Computed values

With Boltzmann equation in r²SCAN+rVV10, with S's mass set to 79, we obtain for tetragonal magnesium gallium sulfide [I-4] (temperature: 300, mass of: S, mass: 79.0) a share of the lattice thermal conductivity that is tunnelling between modes at 300 K by the Boltzmann equation in r2SCAN, with one element's mass changed of 1.00 %, a share of the heat-carrying phonons' scattering that is by four-phonon collisions at 300 K by the Boltzmann equation in r2SCAN, with one element's mass changed of 7.0 %, a free path beyond which half of the heat is carried at 300 K by the Boltzmann equation in r2SCAN, with one element's mass changed of 76.7 nm, a lattice thermal conductivity along a at 300 K by the Boltzmann equation in r2SCAN, with one element's mass changed of 7.21 W/(m K), a lattice thermal conductivity along b at 300 K by the Boltzmann equation in r2SCAN, with one element's mass changed of 7.21 W/(m K) and a lattice thermal conductivity along c at 300 K by the Boltzmann equation in r2SCAN, with one element's mass changed of 10.69 W/(m K).

Calculations on tetragonal As4BeCdSi2 [I-4] (temperature: 300, mass of: Si, mass: 72.6) with Boltzmann equation in r²SCAN, with Si's mass set to 72.6 yield a share of the lattice thermal conductivity that is tunnelling between modes at 300 K by the Boltzmann equation in r2SCAN, with one element's mass changed of 0.29 %, a share of the heat-carrying phonons' scattering that is by four-phonon collisions at 300 K by the Boltzmann equation in r2SCAN, with one element's mass changed of 9.3 %, a free path beyond which half of the heat is carried at 300 K by the Boltzmann equation in r2SCAN, with one element's mass changed of 305.2 nm, a lattice thermal conductivity along a at 300 K by the Boltzmann equation in r2SCAN, with one element's mass changed of 18.04 W/(m K), a lattice thermal conductivity along b at 300 K by the Boltzmann equation in r2SCAN, with one element's mass changed of 18.04 W/(m K) and a lattice thermal conductivity along c at 300 K by the Boltzmann equation in r2SCAN, with one element's mass changed of 14.78 W/(m K).

With Boltzmann equation in r²SCAN, with Cl's mass set to 79.9, we obtain for SmMoO4Cl [C2/m] (temperature: 300, mass of: Cl, mass: 79.9) a share of the lattice thermal conductivity that is tunnelling between modes at 300 K by the Boltzmann equation in r2SCAN, with one element's mass changed of 16.94 %, a share of the heat-carrying phonons' scattering that is by four-phonon collisions at 300 K by the Boltzmann equation in r2SCAN, with one element's mass changed of 25.4 %, a free path beyond which half of the heat is carried at 300 K by the Boltzmann equation in r2SCAN, with one element's mass changed of 10.1 nm, a lattice thermal conductivity along a at 300 K by the Boltzmann equation in r2SCAN, with one element's mass changed of 1.99 W/(m K), a lattice thermal conductivity along b at 300 K by the Boltzmann equation in r2SCAN, with one element's mass changed of 1.41 W/(m K) and a lattice thermal conductivity along c at 300 K by the Boltzmann equation in r2SCAN, with one element's mass changed of 2.01 W/(m K).

With Boltzmann equation in r²SCAN+rVV10, with Li's mass set to 107.9, we obtain for orthorhombic GaLiSTe [I2_12_12_1] (temperature: 300, mass of: Li, mass: 107.9) a share of the lattice thermal conductivity that is tunnelling between modes at 300 K by the Boltzmann equation in r2SCAN, with one element's mass changed of 3.28 %, a share of the heat-carrying phonons' scattering that is by four-phonon collisions at 300 K by the Boltzmann equation in r2SCAN, with one element's mass changed of 10.2 %, a free path beyond which half of the heat is carried at 300 K by the Boltzmann equation in r2SCAN, with one element's mass changed of 103.0 nm, a lattice thermal conductivity along a at 300 K by the Boltzmann equation in r2SCAN, with one element's mass changed of 2.61 W/(m K), a lattice thermal conductivity along b at 300 K by the Boltzmann equation in r2SCAN, with one element's mass changed of 2.61 W/(m K) and a lattice thermal conductivity along c at 300 K by the Boltzmann equation in r2SCAN, with one element's mass changed of 2.97 W/(m K).

Calculations on tetragonal AgAl2CuS4 [I-42m] (temperature: 300, mass of: Al, mass: 86.0) with Boltzmann equation in r²SCAN, with Al's mass set to 86 yield a share of the lattice thermal conductivity that is tunnelling between modes at 300 K by the Boltzmann equation in r2SCAN, with one element's mass changed of 4.44 %, a share of the heat-carrying phonons' scattering that is by four-phonon collisions at 300 K by the Boltzmann equation in r2SCAN, with one element's mass changed of 21.3 %, a free path beyond which half of the heat is carried at 300 K by the Boltzmann equation in r2SCAN, with one element's mass changed of 43.5 nm, a lattice thermal conductivity along a at 300 K by the Boltzmann equation in r2SCAN, with one element's mass changed of 3.57 W/(m K), a lattice thermal conductivity along b at 300 K by the Boltzmann equation in r2SCAN, with one element's mass changed of 3.57 W/(m K) and a lattice thermal conductivity along c at 300 K by the Boltzmann equation in r2SCAN, with one element's mass changed of 2.24 W/(m K).

Calculations on orthorhombic BaBi2CaMg [Cmc2_1] (temperature: 300, mass of: Bi, mass: 74.9) with Boltzmann equation in r²SCAN+rVV10, with Bi's mass set to 74.9 yield a share of the lattice thermal conductivity that is tunnelling between modes at 300 K by the Boltzmann equation in r2SCAN, with one element's mass changed of 4.36 %, a share of the heat-carrying phonons' scattering that is by four-phonon collisions at 300 K by the Boltzmann equation in r2SCAN, with one element's mass changed of 7.8 %, a free path beyond which half of the heat is carried at 300 K by the Boltzmann equation in r2SCAN, with one element's mass changed of 26.2 nm, a lattice thermal conductivity along a at 300 K by the Boltzmann equation in r2SCAN, with one element's mass changed of 2.31 W/(m K), a lattice thermal conductivity along b at 300 K by the Boltzmann equation in r2SCAN, with one element's mass changed of 1.70 W/(m K) and a lattice thermal conductivity along c at 300 K by the Boltzmann equation in r2SCAN, with one element's mass changed of 1.53 W/(m K).

Calculations on orthorhombic Ni3S8Ta2 [Pbam] (temperature: 300, mass of: S, mass: 79.0) with Boltzmann equation in r²SCAN, with S's mass set to 79 yield a share of the lattice thermal conductivity that is tunnelling between modes at 300 K by the Boltzmann equation in r2SCAN, with one element's mass changed of 0.87 %, a share of the heat-carrying phonons' scattering that is by four-phonon collisions at 300 K by the Boltzmann equation in r2SCAN, with one element's mass changed of 4.1 %, a free path beyond which half of the heat is carried at 300 K by the Boltzmann equation in r2SCAN, with one element's mass changed of 77.3 nm, a lattice thermal conductivity along a at 300 K by the Boltzmann equation in r2SCAN, with one element's mass changed of 4.37 W/(m K), a lattice thermal conductivity along b at 300 K by the Boltzmann equation in r2SCAN, with one element's mass changed of 3.40 W/(m K) and a lattice thermal conductivity along c at 300 K by the Boltzmann equation in r2SCAN, with one element's mass changed of 25.58 W/(m K).

Calculations on MgCdSe2 [I-42d] (temperature: 300, mass of: Mg, mass: 112.4) with Boltzmann equation in r²SCAN+rVV10, with Mg's mass set to 112.4 yield a share of the lattice thermal conductivity that is tunnelling between modes at 300 K by the Boltzmann equation in r2SCAN, with one element's mass changed of 2.10 %, a share of the heat-carrying phonons' scattering that is by four-phonon collisions at 300 K by the Boltzmann equation in r2SCAN, with one element's mass changed of 26.8 %, a free path beyond which half of the heat is carried at 300 K by the Boltzmann equation in r2SCAN, with one element's mass changed of 161.0 nm, a lattice thermal conductivity along a at 300 K by the Boltzmann equation in r2SCAN, with one element's mass changed of 7.54 W/(m K), a lattice thermal conductivity along b at 300 K by the Boltzmann equation in r2SCAN, with one element's mass changed of 7.54 W/(m K) and a lattice thermal conductivity along c at 300 K by the Boltzmann equation in r2SCAN, with one element's mass changed of 7.87 W/(m K).

Calculations on tetragonal Al2O6W [P4_2/mnm] (temperature: 300, mass of: W, mass: 96.0) with Boltzmann equation in r²SCAN, with W's mass set to 96 yield a share of the lattice thermal conductivity that is tunnelling between modes at 300 K by the Boltzmann equation in r2SCAN, with one element's mass changed of 3.79 %, a share of the heat-carrying phonons' scattering that is by four-phonon collisions at 300 K by the Boltzmann equation in r2SCAN, with one element's mass changed of 3.5 %, a free path beyond which half of the heat is carried at 300 K by the Boltzmann equation in r2SCAN, with one element's mass changed of 41.8 nm, a lattice thermal conductivity along a at 300 K by the Boltzmann equation in r2SCAN, with one element's mass changed of 16.74 W/(m K), a lattice thermal conductivity along b at 300 K by the Boltzmann equation in r2SCAN, with one element's mass changed of 16.74 W/(m K) and a lattice thermal conductivity along c at 300 K by the Boltzmann equation in r2SCAN, with one element's mass changed of 14.60 W/(m K).

Calculations on trigonal Bi2Mg4O9 [P-3c1] (temperature: 300, grain: 20, mass of: Bi, mass: 121.8) with Boltzmann equation in r²SCAN, with Bi's mass set to 121.8 yield a share of the lattice thermal conductivity that is tunnelling between modes at 300 K by the Boltzmann equation in r2SCAN, with one element's mass changed of 4.81 %, a share of the heat-carrying phonons' scattering that is by four-phonon collisions at 300 K by the Boltzmann equation in r2SCAN, with one element's mass changed of 3.0 %, a free path beyond which half of the heat is carried at 300 K by the Boltzmann equation in r2SCAN, with one element's mass changed of 77.8 nm, a lattice thermal conductivity along a at 300 K by the Boltzmann equation in r2SCAN, with one element's mass changed of 8.51 W/(m K), a lattice thermal conductivity along b at 300 K by the Boltzmann equation in r2SCAN, with one element's mass changed of 8.51 W/(m K) and a lattice thermal conductivity along c at 300 K by the Boltzmann equation in r2SCAN, with one element's mass changed of 9.57 W/(m K).

With Boltzmann equation in r²SCAN, with Ta's mass set to 92.9, we obtain for hexagonal perovskite Ba5O15Ta4 (temperature: 300, mass of: Ta, mass: 92.9) a share of the lattice thermal conductivity that is tunnelling between modes at 300 K by the Boltzmann equation in r2SCAN, with one element's mass changed of 14.76 %, a share of the heat-carrying phonons' scattering that is by four-phonon collisions at 300 K by the Boltzmann equation in r2SCAN, with one element's mass changed of 8.0 %, a free path beyond which half of the heat is carried at 300 K by the Boltzmann equation in r2SCAN, with one element's mass changed of 27.8 nm, a lattice thermal conductivity along a at 300 K by the Boltzmann equation in r2SCAN, with one element's mass changed of 3.41 W/(m K), a lattice thermal conductivity along b at 300 K by the Boltzmann equation in r2SCAN, with one element's mass changed of 3.41 W/(m K) and a lattice thermal conductivity along c at 300 K by the Boltzmann equation in r2SCAN, with one element's mass changed of 2.32 W/(m K).

With Boltzmann equation in r²SCAN, with Sb's mass set to 31, we obtain for tetragonal Ca2OSb2Sr2 [I4/mmm] (temperature: 300, mass of: Sb, mass: 31.0) a share of the lattice thermal conductivity that is tunnelling between modes at 300 K by the Boltzmann equation in r2SCAN, with one element's mass changed of 4.25 %, a share of the heat-carrying phonons' scattering that is by four-phonon collisions at 300 K by the Boltzmann equation in r2SCAN, with one element's mass changed of 13.3 %, a free path beyond which half of the heat is carried at 300 K by the Boltzmann equation in r2SCAN, with one element's mass changed of 62.4 nm, a lattice thermal conductivity along a at 300 K by the Boltzmann equation in r2SCAN, with one element's mass changed of 4.29 W/(m K), a lattice thermal conductivity along b at 300 K by the Boltzmann equation in r2SCAN, with one element's mass changed of 4.29 W/(m K) and a lattice thermal conductivity along c at 300 K by the Boltzmann equation in r2SCAN, with one element's mass changed of 2.47 W/(m K).

With Boltzmann equation in r²SCAN+rVV10, with S's mass set to 86.3, we obtain for 1T-platinum disulphide [P-3m1] (temperature: 300, mass of: S, mass: 86.3) a share of the lattice thermal conductivity that is tunnelling between modes at 300 K by the Boltzmann equation in r2SCAN, with one element's mass changed of 0.14 %, a share of the heat-carrying phonons' scattering that is by four-phonon collisions at 300 K by the Boltzmann equation in r2SCAN, with one element's mass changed of 3.9 %, a free path beyond which half of the heat is carried at 300 K by the Boltzmann equation in r2SCAN, with one element's mass changed of 116.5 nm, a lattice thermal conductivity along a at 300 K by the Boltzmann equation in r2SCAN, with one element's mass changed of 87.77 W/(m K), a lattice thermal conductivity along b at 300 K by the Boltzmann equation in r2SCAN, with one element's mass changed of 87.77 W/(m K) and a lattice thermal conductivity along c at 300 K by the Boltzmann equation in r2SCAN, with one element's mass changed of 3.55 W/(m K).

With Boltzmann equation in r²SCAN, with Al's mass set to 107.9, we obtain for Ag2Al2Te3S [C2] (temperature: 300, mass of: Al, mass: 107.9) a share of the lattice thermal conductivity that is tunnelling between modes at 300 K by the Boltzmann equation in r2SCAN, with one element's mass changed of 6.90 %, a share of the heat-carrying phonons' scattering that is by four-phonon collisions at 300 K by the Boltzmann equation in r2SCAN, with one element's mass changed of 20.1 %, a free path beyond which half of the heat is carried at 300 K by the Boltzmann equation in r2SCAN, with one element's mass changed of 46.6 nm, a lattice thermal conductivity along a at 300 K by the Boltzmann equation in r2SCAN, with one element's mass changed of 1.27 W/(m K), a lattice thermal conductivity along b at 300 K by the Boltzmann equation in r2SCAN, with one element's mass changed of 1.16 W/(m K) and a lattice thermal conductivity along c at 300 K by the Boltzmann equation in r2SCAN, with one element's mass changed of 1.19 W/(m K).

With Boltzmann equation in r²SCAN+rVV10, with Ba's mass set to 40, we obtain for orthorhombic Ba2S3Zn [Pnma] (temperature: 300, mass of: Ba, mass: 40.0) a share of the lattice thermal conductivity that is tunnelling between modes at 300 K by the Boltzmann equation in r2SCAN, with one element's mass changed of 10.53 %, a share of the heat-carrying phonons' scattering that is by four-phonon collisions at 300 K by the Boltzmann equation in r2SCAN, with one element's mass changed of 4.8 %, a free path beyond which half of the heat is carried at 300 K by the Boltzmann equation in r2SCAN, with one element's mass changed of 20.3 nm, a lattice thermal conductivity along a at 300 K by the Boltzmann equation in r2SCAN, with one element's mass changed of 2.49 W/(m K), a lattice thermal conductivity along b at 300 K by the Boltzmann equation in r2SCAN, with one element's mass changed of 3.26 W/(m K) and a lattice thermal conductivity along c at 300 K by the Boltzmann equation in r2SCAN, with one element's mass changed of 2.21 W/(m K).

With Boltzmann equation in r²SCAN, with Sm's mass set to 88.9, we obtain for Sm3GaO6 [Cmc21] (temperature: 300, mass of: Sm, mass: 88.9) a share of the lattice thermal conductivity that is tunnelling between modes at 300 K by the Boltzmann equation in r2SCAN, with one element's mass changed of 7.90 %, a share of the heat-carrying phonons' scattering that is by four-phonon collisions at 300 K by the Boltzmann equation in r2SCAN, with one element's mass changed of 4.3 %, a free path beyond which half of the heat is carried at 300 K by the Boltzmann equation in r2SCAN, with one element's mass changed of 52.9 nm, a lattice thermal conductivity along a at 300 K by the Boltzmann equation in r2SCAN, with one element's mass changed of 5.29 W/(m K), a lattice thermal conductivity along b at 300 K by the Boltzmann equation in r2SCAN, with one element's mass changed of 4.34 W/(m K) and a lattice thermal conductivity along c at 300 K by the Boltzmann equation in r2SCAN, with one element's mass changed of 6.54 W/(m K).

With Boltzmann equation in r²SCAN+rVV10, with Sr's mass set to 207.2, we obtain for trigonal Bi2Se5Sr2 [P-3m1] (temperature: 300, mass of: Sr, mass: 207.2) a share of the lattice thermal conductivity that is tunnelling between modes at 300 K by the Boltzmann equation in r2SCAN, with one element's mass changed of 6.45 %, a share of the heat-carrying phonons' scattering that is by four-phonon collisions at 300 K by the Boltzmann equation in r2SCAN, with one element's mass changed of 7.6 %, a free path beyond which half of the heat is carried at 300 K by the Boltzmann equation in r2SCAN, with one element's mass changed of 31.4 nm, a lattice thermal conductivity along a at 300 K by the Boltzmann equation in r2SCAN, with one element's mass changed of 2.57 W/(m K), a lattice thermal conductivity along b at 300 K by the Boltzmann equation in r2SCAN, with one element's mass changed of 2.57 W/(m K) and a lattice thermal conductivity along c at 300 K by the Boltzmann equation in r2SCAN, with one element's mass changed of 0.69 W/(m K).

With Boltzmann equation in r²SCAN, with Zr's mass set to 47.9, we obtain for orthorhombic N6WZr3 [Cmc2_1] (temperature: 300, mass of: Zr, mass: 47.9) a share of the lattice thermal conductivity that is tunnelling between modes at 300 K by the Boltzmann equation in r2SCAN, with one element's mass changed of 7.00 %, a share of the heat-carrying phonons' scattering that is by four-phonon collisions at 300 K by the Boltzmann equation in r2SCAN, with one element's mass changed of 3.0 %, a free path beyond which half of the heat is carried at 300 K by the Boltzmann equation in r2SCAN, with one element's mass changed of 40.5 nm, a lattice thermal conductivity along a at 300 K by the Boltzmann equation in r2SCAN, with one element's mass changed of 7.26 W/(m K), a lattice thermal conductivity along b at 300 K by the Boltzmann equation in r2SCAN, with one element's mass changed of 4.54 W/(m K) and a lattice thermal conductivity along c at 300 K by the Boltzmann equation in r2SCAN, with one element's mass changed of 8.39 W/(m K).

Calculations on orthorhombic La3NTe3 [Pnma] (temperature: 300, mass of: Te, mass: 32.1) with Boltzmann equation in r²SCAN, with Te's mass set to 32.1 yield a share of the lattice thermal conductivity that is tunnelling between modes at 300 K by the Boltzmann equation in r2SCAN, with one element's mass changed of 10.88 %, a share of the heat-carrying phonons' scattering that is by four-phonon collisions at 300 K by the Boltzmann equation in r2SCAN, with one element's mass changed of 6.7 %, a free path beyond which half of the heat is carried at 300 K by the Boltzmann equation in r2SCAN, with one element's mass changed of 24.5 nm, a lattice thermal conductivity along a at 300 K by the Boltzmann equation in r2SCAN, with one element's mass changed of 0.97 W/(m K), a lattice thermal conductivity along b at 300 K by the Boltzmann equation in r2SCAN, with one element's mass changed of 2.04 W/(m K) and a lattice thermal conductivity along c at 300 K by the Boltzmann equation in r2SCAN, with one element's mass changed of 0.96 W/(m K).

Calculations on tetragonal Li2SiSrTe4 [I-42m] (temperature: 300, mass of: Li, mass: 1.0) with Boltzmann equation in r²SCAN, with Li's mass set to 1 yield a share of the lattice thermal conductivity that is tunnelling between modes at 300 K by the Boltzmann equation in r2SCAN, with one element's mass changed of 5.61 %, a share of the heat-carrying phonons' scattering that is by four-phonon collisions at 300 K by the Boltzmann equation in r2SCAN, with one element's mass changed of 13.6 %, a free path beyond which half of the heat is carried at 300 K by the Boltzmann equation in r2SCAN, with one element's mass changed of 15.3 nm, a lattice thermal conductivity along a at 300 K by the Boltzmann equation in r2SCAN, with one element's mass changed of 1.58 W/(m K), a lattice thermal conductivity along b at 300 K by the Boltzmann equation in r2SCAN, with one element's mass changed of 1.58 W/(m K) and a lattice thermal conductivity along c at 300 K by the Boltzmann equation in r2SCAN, with one element's mass changed of 1.12 W/(m K).

With Boltzmann equation in r²SCAN+rVV10, with Li's mass set to 107.9, we obtain for Li2InAlSe4 [I-4] (temperature: 300, mass of: Li, mass: 107.9) a share of the lattice thermal conductivity that is tunnelling between modes at 300 K by the Boltzmann equation in r2SCAN, with one element's mass changed of 2.00 %, a share of the heat-carrying phonons' scattering that is by four-phonon collisions at 300 K by the Boltzmann equation in r2SCAN, with one element's mass changed of 13.0 %, a free path beyond which half of the heat is carried at 300 K by the Boltzmann equation in r2SCAN, with one element's mass changed of 106.1 nm, a lattice thermal conductivity along a at 300 K by the Boltzmann equation in r2SCAN, with one element's mass changed of 3.26 W/(m K), a lattice thermal conductivity along b at 300 K by the Boltzmann equation in r2SCAN, with one element's mass changed of 3.26 W/(m K) and a lattice thermal conductivity along c at 300 K by the Boltzmann equation in r2SCAN, with one element's mass changed of 4.15 W/(m K).

Calculations on Sc2OSe2 [Pnma] (temperature: 300, mass of: Se, mass: 35.0) with Boltzmann equation in r²SCAN, with Se's mass set to 35 yield a share of the lattice thermal conductivity that is tunnelling between modes at 300 K by the Boltzmann equation in r2SCAN, with one element's mass changed of 5.61 %, a share of the heat-carrying phonons' scattering that is by four-phonon collisions at 300 K by the Boltzmann equation in r2SCAN, with one element's mass changed of 5.7 %, a free path beyond which half of the heat is carried at 300 K by the Boltzmann equation in r2SCAN, with one element's mass changed of 37.5 nm, a lattice thermal conductivity along a at 300 K by the Boltzmann equation in r2SCAN, with one element's mass changed of 3.80 W/(m K), a lattice thermal conductivity along b at 300 K by the Boltzmann equation in r2SCAN, with one element's mass changed of 8.45 W/(m K) and a lattice thermal conductivity along c at 300 K by the Boltzmann equation in r2SCAN, with one element's mass changed of 4.15 W/(m K).

Calculations on GaAlSb2 [P-4m2] (temperature: 300, mass of: Al, mass: 69.7) with Boltzmann equation in r²SCAN+rVV10, with Al's mass set to 69.7 yield a share of the lattice thermal conductivity that is tunnelling between modes at 300 K by the Boltzmann equation in r2SCAN, with one element's mass changed of 0.00 %, a share of the heat-carrying phonons' scattering that is by four-phonon collisions at 300 K by the Boltzmann equation in r2SCAN, with one element's mass changed of 23.0 %, a free path beyond which half of the heat is carried at 300 K by the Boltzmann equation in r2SCAN, with one element's mass changed of 637.5 nm, a lattice thermal conductivity along a at 300 K by the Boltzmann equation in r2SCAN, with one element's mass changed of 37.52 W/(m K), a lattice thermal conductivity along b at 300 K by the Boltzmann equation in r2SCAN, with one element's mass changed of 37.52 W/(m K) and a lattice thermal conductivity along c at 300 K by the Boltzmann equation in r2SCAN, with one element's mass changed of 36.86 W/(m K).

Calculations on rhombohedral AlIn3O6 [R-3] (temperature: 300, mass of: Al, mass: 127.6) with Boltzmann equation in r²SCAN, with Al's mass set to 127.6 yield a share of the lattice thermal conductivity that is tunnelling between modes at 300 K by the Boltzmann equation in r2SCAN, with one element's mass changed of 4.96 %, a share of the heat-carrying phonons' scattering that is by four-phonon collisions at 300 K by the Boltzmann equation in r2SCAN, with one element's mass changed of 2.9 %, a free path beyond which half of the heat is carried at 300 K by the Boltzmann equation in r2SCAN, with one element's mass changed of 114.8 nm, a lattice thermal conductivity along a at 300 K by the Boltzmann equation in r2SCAN, with one element's mass changed of 12.61 W/(m K), a lattice thermal conductivity along b at 300 K by the Boltzmann equation in r2SCAN, with one element's mass changed of 12.61 W/(m K) and a lattice thermal conductivity along c at 300 K by the Boltzmann equation in r2SCAN, with one element's mass changed of 10.80 W/(m K).